Calculations on Co4AlGe3 (R3) with r2SCAN + spin-orbit coupling yield a magnetocrystalline anisotropy coefficient of -0.093 MJ/m³ and a MAE of -0.014 meV per magnetic atom.